Simulation summary

With DFT-PBEsol, we obtain for tetragonal AgIn2SbS2 (No. 119) (remark: without LO-TO splitting) a highest phonon wavenumber at q = 0 (without LO–TO splitting) of 272 1/cm.
Calculations on KNa4CuO2Se (P4/mmm) (-3% uniaxial strain along [001]) with DFT-PBEsol (remark: without LO-TO splitting) yield a highest phonon wavenumber at q = 0 (without LO–TO splitting) of 697 1/cm.
With SevenNet-l3i5 (machine-learned potential), we obtain for NbTi3C2Si2 (Pmm2) (remark: without LO-TO splitting) a highest phonon wavenumber at q = 0 (without LO–TO splitting) of 651 1/cm.
With DFT (r2SCAN), we obtain for rhombohedral copper chromium diselenide (No. 160) (external pressure of 10 GPa) (remark: without LO-TO splitting) a highest phonon wavenumber at q = 0 (without LO–TO splitting) of 326 1/cm.
Calculations on trigonal indium(II) telluride (No. 164) with PET-MAD-S 1.6+D3(BJ) (machine-learned potential) (remark: without LO-TO splitting) yield a highest phonon wavenumber at q = 0 (without LO–TO splitting) of 205 1/cm.
With DFT (r2SCAN), we obtain for rhombohedral SrSb2HfO6 (No. 146) (remark: without LO-TO splitting) a highest phonon wavenumber at q = 0 (without LO–TO splitting) of 723 1/cm.
With DFT-PBEsol, we obtain for rhombohedral strontium orthovanadate (No. 166) (-3.6% isotropic strain within the (0001) plane) (remark: without LO-TO splitting) a highest phonon wavenumber at q = 0 (without LO–TO splitting) of 906 1/cm.
Calculations on orthorhombic ordered Mg0.5Cd0.5Se0.25Te0.75 (No. 42) with DFT-PBEsol (remark: without LO-TO splitting) yield a highest phonon wavenumber at q = 0 (without LO–TO splitting) of 271 1/cm.
Calculations on tetragonal Pd3Zn (No. 139) with DFT-PBEsol (remark: without LO-TO splitting) yield a highest phonon wavenumber at q = 0 (without LO–TO splitting) of 225 1/cm.
With DFT (r2SCAN), we obtain for rhombohedral Be2Pb3S3Se2 (No. 166) (remark: without LO-TO splitting) a highest phonon wavenumber at q = 0 (without LO–TO splitting) of 363 1/cm.
With DFT-PBEsol, we obtain for orthorhombic SrCdZn2In (No. 44) (remark: without LO-TO splitting) a highest phonon wavenumber at q = 0 (without LO–TO splitting) of 176 1/cm.
Calculations on hexagonal Sc2PBi (No. 194) (external pressure of 1 GPa) with DFT (r2SCAN) (remark: without LO-TO splitting) yield a highest phonon wavenumber at q = 0 (without LO–TO splitting) of 305 1/cm.
With SevenNet-0 (machine-learned potential), we obtain for MoPt3 (Pmmn) (remark: without LO-TO splitting) a highest phonon wavenumber at q = 0 (without LO–TO splitting) of 147 1/cm.
Calculations on SrCuH4 (I4/mcm) with DFT (r2SCAN) (remark: without LO-TO splitting) yield a highest phonon wavenumber at q = 0 (without LO–TO splitting) of 1593 1/cm.
Calculations on hexagonal BaAu3B2 (No. 191) with PET-MAD-S 1.6 (machine-learned potential) (remark: without LO-TO splitting) yield a highest phonon wavenumber at q = 0 (without LO–TO splitting) of 358 1/cm.
With DFT-PBEsol, we obtain for Li3VSe2Te2 (Cmm2) (on the lattice of Li3NbSe2Te2) (remark: without LO-TO splitting) a highest phonon wavenumber at q = 0 (without LO–TO splitting) of 413 1/cm.
Calculations on orthorhombic platinum digermanide (No. 58) with DFT-PBEsol (remark: without LO-TO splitting) yield a highest phonon wavenumber at q = 0 (without LO–TO splitting) of 255 1/cm.
With DFT-PBEsol, we obtain for cubic NaAlGe (No. 216) (remark: without LO-TO splitting) a highest phonon wavenumber at q = 0 (without LO–TO splitting) of 269 1/cm.
With DFT-PBEsol, we obtain for rhombohedral KTlSr2Br6 (No. 146) (remark: without LO-TO splitting) a highest phonon wavenumber at q = 0 (without LO–TO splitting) of 147 1/cm.
Calculations on orthorhombic ordered Cs0.5Li0.5TaO3 (No. 25) with DFT-PBEsol (remark: without LO-TO splitting) yield a highest phonon wavenumber at q = 0 (without LO–TO splitting) of 822 1/cm.
With optB88-vdW, we obtain for TiGaB (P-6m2) (+1% biaxial strain in the (0001) plane) (remark: without LO-TO splitting) a highest phonon wavenumber at q = 0 (without LO–TO splitting) of 589 1/cm.
With DFT (r2SCAN), we obtain for monoclinic BaSr5SSe3Te2 (No. 8) (uniaxially strained by -2.4% along [100], zero transverse strain) (remark: without LO-TO splitting) a highest phonon wavenumber at q = 0 (without LO–TO splitting) of 193 1/cm.
With PET-OMat-S (machine-learned potential), we obtain for tetragonal MgGa2GeN4 (No. 121) (uniaxially strained by -1.5% along [001], zero transverse strain) (remark: without LO-TO splitting) a highest phonon wavenumber at q = 0 (without LO–TO splitting) of 693 1/cm.
Calculations on HgPtCl6 (C2/m) with HSE06+D3 (remark: without LO-TO splitting) yield a highest phonon wavenumber at q = 0 (without LO–TO splitting) of 347 1/cm.